DFT results

With DFT-LDA, we obtain for a neutral arsenic vacancy (site 4 of 4) in In5AlP2As4 (space group P3m1, trigonal) (simulation box of 48 atoms) (remark: doubtful) a total spin moment ms of the cell of 0.434 μB and a largest single-site spin moment (m_max) of 0.039 μB.
Calculations on Bi substituting for Ge (4-fold site) in Ge3N4 (space group I41/amd) (1 in 12) with vdW-DF2 (remark: doubtful) yield a total spin moment ms of the cell of 0.165 μB and a largest single-site spin moment (m_max) of 0.026 μB.
Calculations on Li substituting for Mo in scheelite-type BaMoO4 (space group I41/a) (1 in 8) with r2SCAN meta-GGA yield a total spin moment ms of the cell of 5 μB and a largest single-site spin moment (m_max) of 1.050 μB.
Calculations on a neutral antimony vacancy (next to 4 In) in InAl2As2Sb (space group P3m1, trigonal) (simulation box of 48 atoms) with r2SCAN meta-GGA (remark: doubtful) yield a total spin moment ms of the cell of 0.330 μB and a largest single-site spin moment (m_max) of 0.021 μB.
Calculations on a neutral iron vacancy (site 1 of 2) in KFeSSe (space group P2, monoclinic) (simulation box of 32 atoms) with DFT (PBEsol) (remark: doubtful: it relaxed to a cell whose proportions differ from the given one's by over 8%) yield a total spin moment ms of the cell of 2 μB and a largest single-site spin moment (m_max) of 2.572 μB.
Calculations on neutral interstitial fluorine in SrMoF6 (space group P312, trigonal) (simulation box of 24 atoms) with r2SCAN meta-GGA (remark: doubtful: two programs disagree under PBEsol) yield a total spin moment ms of the cell of 5 μB.
Calculations on a gold-for-vanadium substitution in zircon-type lanthanum orthovanadate (1 in every 6 substituted) with r²SCAN+D3(BJ) yield a total spin moment ms of the cell of 2 μB and a largest single-site spin moment (m_max) of 0.386 μB.
Calculations on a neutral Mg vacancy in Cs2MgI4 (space group I4/mmm) (35-atom cell) with DD-RSH-CAM (remark: doubtful) yield a total spin moment ms of the cell of 2 μB.
Calculations on Ge substituting for In (next to 4 As) in In2PAs (space group Pmn21) (1 in 16) with PBEsol+D3(BJ) (remark: doubtful: the moment doesn't fit the electron count, so bands are partly filled on this k-mesh) yield a total spin moment ms of the cell of 0.546 μB and a largest single-site spin moment (m_max) of 0.050 μB.
Calculations on Zn substituting for In (site 1 of 6) in In3AlN4 (space group P3m1) (1 in 18) with DFT (PBEsol) (remark: doubtful) yield a total spin moment ms of the cell of 0.243 μB and a largest single-site spin moment (m_max) of 0.040 μB.
Calculations on a strontium-for-rubidium substitution in RbK2Bi (space group Fm-3m, cubic) (1 in every 8 substituted) with DFT (PBEsol) (remark: doubtful: the moment doesn't fit the electron count, so bands are partly filled on this k-mesh) yield a total spin moment ms of the cell of 0.750 μB and a largest single-site spin moment (m_max) of 0.090 μB.
Calculations on neutral interstitial iron in Zr2FePtSb2 (space group I-42d, tetragonal) (simulation box of 24 atoms) with DFT-LDA yield a total spin moment ms of the cell of 2 μB and a largest single-site spin moment (m_max) of 1.761 μB.
Calculations on a neutral magnesium vacancy in eitelite Na2MgC2O6 (simulation box of 44 atoms) with DFT (PBEsol) yield a total spin moment ms of the cell of 2 μB and a largest single-site spin moment (m_max) of 0.089 μB.
Calculations on Sc substituting for Ta in M'-YTaO4 (space group P2/c) (1 in 4) with N12 yield a total spin moment ms of the cell of 2 μB and a largest single-site spin moment (m_max) of 0.572 μB.
With r2SCAN meta-GGA, we obtain for a nitrogen-for-oxygen substitution (site 3 of 4) in ordered Sn0.25Ge0.75O2 (space group Pmmm, orthorhombic) (1 in every 32 substituted) a total spin moment ms of the cell of 1 μB and a largest single-site spin moment (m_max) of 0.683 μB.
With BLYP+U, we obtain for a tungsten-for-iron substitution in LiLa2FeO6 (space group R-3, rhombohedral) (1 in every 4 substituted) (remark: not the ground state) a total spin moment ms of the cell of 9.999 μB and a largest single-site spin moment (m_max) of 3.117 μB.
With DFT-LDA, we obtain for a neutral fluorine interstitial in Hf2ZrGeO8 (space group I-42m, tetragonal) (simulation box of 24 atoms) a total spin moment ms of the cell of 0.931 μB and a largest single-site spin moment (m_max) of 0.166 μB.
With HSE06 hybrid DFT, we obtain for a neutral oxygen vacancy (next to 1 Al and 1 Fe) in Sr2FeAlO6 (space group P4/mmm, tetragonal) (simulation box of 40 atoms) (remark: doubtful) a total spin moment ms of the cell of 15.07 μB.
Calculations on a germanium-for-arsenic substitution (next to 1 Al and 3 Ga) in GaAl2As3 (space group P3m1, trigonal) (1 in every 12 substituted) with r2SCAN meta-GGA (remark: doubtful: the moment doesn't fit the electron count, so bands are partly filled on this k-mesh) yield a total spin moment ms of the cell of 0.548 μB and a largest single-site spin moment (m_max) of 0.103 μB.
Calculations on an iodine-for-selenium substitution in AgAlSnSe4 (space group I-4, tetragonal) (1 in every 20 substituted) with r²SCAN+D3(BJ)-ATM yield a total spin moment ms of the cell of 1 μB and a largest single-site spin moment (m_max) of 0.193 μB.
Calculations on a sulfur-for-fluorine substitution (6-fold site) in CsNa2F3 (space group Immm, orthorhombic) (1 in every 15 substituted) with DFT (PBEsol) yield a total spin moment ms of the cell of 1 μB and a largest single-site spin moment (m_max) of 0.698 μB.
Calculations on neutral interstitial titanium in CaPbTi2O6 (space group Amm2, orthorhombic) (simulation box of 40 atoms) with r2SCAN meta-GGA (remark: doubtful) yield a total spin moment ms of the cell of 0.002 μB.
Calculations on a neutral hydrogen interstitial in SrPtO3 (space group Cmcm, orthorhombic) (simulation box of 30 atoms) with r2SCAN meta-GGA yield a total spin moment ms of the cell of 1 μB and a largest single-site spin moment (m_max) of 0.285 μB.
With DFT (PBEsol), we obtain for a neutral Sb vacancy in K2Pb2AsSb (space group P3m1) (24-atom cell) (remark: doubtful) a total spin moment ms of the cell of 0.324 μB and a largest single-site spin moment (m_max) of 0.027 μB.